DFT results

At the optB88-vdW level, WC-type BRu shows a frequency of the lowest Γ-point optical mode (negative values denote imaginary frequencies) of 508.9 cm⁻¹.